{"compound": "diamond cubic Si", "space_group": "#227", "system": "Pt on a lattice site neighboring Se on a lattice site (Pt_Si–Se_Si), net spin 1 μB at charge +1 and 2 μB at charge 0", "method": "DD-r2SCAN", "remark": "the spin is unsure; such values missed their lab check", "PL FWHM (0 K, electron capture, initial charge +1) [eV]": 0.11, "emission FWHM at 0 K for hole capture in charge state 0 [eV]": 0.12}
{"compound": "aqueous SiF3-NHBH2 + H3PO4 reaction (Si–N cleavage, SiBN cluster model)", "system": "3 further explicit waters, etchant at 1 mol/L, associative path", "method": "PBE0-D3(BJ)/SMD//B3LYP-D4", "remark": "this method missed its lab check", "relative Gibbs energy of the pre-reactive complex (25 °C, separated reactants as zero) [kJ/mol]": 26.7, "activation free energy from the separated reactants to the first transition state (Si–O bond formation) at 25 °C [kJ/mol]": 31.9, "Gibbs energy change from the separated reactants to the first intermediate (adduct) at 25 °C [kJ/mol]": 9.8, "Gibbs free energy of the second transition state (H transfer) relative to the separated reactants at 25 °C [kJ/mol]": 56.3, "relative free energy at 25 °C of the adduct formed as the second intermediate, with the sum of the isolated reactants set to zero [kJ/mol]": 31.7, "ΔGPC relative to isolated reactants (T = 25 °C) [kJ/mol]": -22.3}
{"compound": "amorphous In-Ga oxide (In:Ga = 1:2)", "system": "O atom (bonded to 2 In and 1 Ga; to 1 In and 2 Ga without the defect; 1.91 Å from the defect) at an O vacancy (charge +2; the missing O was bonded to 2 In and 2 Ga; nearest metals In at 2.0 Å, Ga at 2.3 Å, Ga at 2.4 Å, In at 2.5 Å and In at 3.5 Å)", "method": "r2SCAN meta-GGA", "remark": "such values missed their lab check; a learned potential made the glass", "oxygen-17 quadrupolar coupling C_Q [MHz]": 5.31, "electric-field-gradient (EFG) asymmetry η": 0.47}
{"compound": "elementary step SiH4* + Cl* ⟶ SiH3* + HCl* on Cl-precovered Rh(211) at 5.6 Cl per nm²", "system": "1.07 nm² cell", "method": "harmonic transition-state theory on RPBE//rev-vdW-DF2", "remark": "an adsorbed state may be short-lived; only a state on top of the layer, and a chemisorbed one may have been missed; it may split as it lands; only an estimate, as no saddle converged", "log10 k_fwd (s⁻¹ per site, unit coverages) at 200 °C": 1.8, "log10 k_fwd (s⁻¹ per site, unit coverages) at 300 °C": 3.4, "log10 k_fwd (s⁻¹ per site, unit coverages) at 400 °C": 4.5}